* MgFe2As2 [P2/c, no. 13]: r2SCAN meta-GGA formation enthalpy -0.2 eV/atom
* scacchite (MnCl2): r²SCAN+U mass density 2.88 g/cm³, E_compound − E_competing phases -528 meV atom⁻¹ [measured: density = 3 g/cm³ (298 K, X-ray lattice constants)]
* Ca3Th2Ti2N6 [I4/mmm, no. 139]: r2SCAN meta-GGA formation enthalpy -1.4 eV/atom
* NaCa2Ta3O10 [I-4m2]: r²SCANh mean atomic volume 14 Å³ per atom
* CaTm2O4 [Pnma]: HSE06 hybrid DFT mass density 7.90 g/cm³, E_compound − E_competing phases 49 meV atom⁻¹
* Cu2ScInS4 [I-42m]: r2SCAN meta-GGA total magnetic moment per atom 0.0 μB/atom
* CsHSO4 [P2_1, no. 4]: r²SCAN+rVV10 calculated dE_g/d ln V -4.67 eV, dE_g/dP 218.8 meV per GPa, calculated hydrostatic deformation potential of the lowest direct gap (dE_g^dir/dlnV) -4.67 eV
* Mg(SO3F)2·2H2O [P2_1/c, no. 14]: r2SCAN meta-GGA electronic contribution to the dielectric constant from r2SCAN 2.03
* SrCo3O6 [P-31c, no. 163]: r²SCAN+U largest atomic magnetic moment 1.05 μ_B, magnetisation μ0M 0.00 T, lowest energy among non-FM spin configurations, referenced to FM -3 meV per magnetic atom
* NaScTi2O6 [P21/m], no spin: r2SCAN meta-GGA calculated bandgap 2.8 eV
* NaLuTe2 [P-3m1, no. 164]: r²SCAN+rVV10 mass density 6.23 g/cm³, E_compound − E_competing phases 10 meV atom⁻¹, crystal binding energy relative to isolated atoms 4.16 eV/atom
* SiB4S4 [I-4, no. 82]: r2SCAN meta-GGA total magnetic moment per atom 0.0 μB/atom